[RPBE//r2SCAN+rVV10] clean W(110), reaction SiH3(NiPr2) → SiH2(NiPr2)* + H* (SiH3(NiPr2) = (diisopropylamino)silane), surface cell area 1.13 nm² (remark: not checked against measurements; other bonds change too): reaction energy (from the separated reactants to the adsorbed products) = -2.33 eV
[rev-vdW-DF2] CCN adsorbed on the Co/Si-terminated CoSi(100) surface (remark: this method missed its lab check): formation energy (against CH4(g), NH3(g) and H2(g)) = 4.24 eV
[ωB97M-V//ωB97X-D3(BJ)] gaseous SiCl3Br, name: bromotrichlorosilane: change in the cation's energy on relaxing from the neutral's geometry = -0.51 eV
[LAK on r2SCAN geometries] amorphous In-Ga-Zn oxide (In:Ga:Zn = 1:3:2), Ga atom (bonded to 4 O; 2.64 Å from the defect) at an O vacancy holding two H (charge 0; as two H on metals; the missing O was bonded to 2 Ga and 1 Zn; nearest metals Ga at 1.7 Å, Zn at 2.0 Å, Ga at 2.0 Å, Ga at 3.1 Å and In at 3.4 Å) (remark: such values missed their lab check; a learned potential made the glass): quadrupole coupling C_Q of ⁷¹Ga = 25.3 MHz